Calculated properties

Formula	Symmetry	Method	Calculated band gap E<sub>g</sub> [eV]
RbO2	I4/mmm	DFT (r2SCAN)	0.00